DFT results

Calculations on a surface O atom (bonded to 3 Ti, and to Hf of the adsorbate; 0.1 Å above the adsorbate-free surface's top heavy atom) beside intact adsorbed Hf(OMe)4 on (111) face of TiN with a full O adlayer, one-third H-capped, occupying the positions of the missing next N layer (1.08 nm⁻² coverage) with r2SCAN+rVV10 (remark: an idealized termination) yield a shortest bond length O-Ti of 2.10 Å, a longest bond length O-Ti of 2.11 Å and a bond length O-Hf (to the adsorbate) of 2.16 Å.